DFT-r2SCAN predicts that ZrPN₃ (space group C2/c) has an electron polaron mass of 1.2 m_e and a hole polaron mass of 2.1 m_e.
DFT-r2SCAN predicts that Ca₂MgWO₆ (space group P2₁/c) has an electron polaron mass of 4.6 m_e.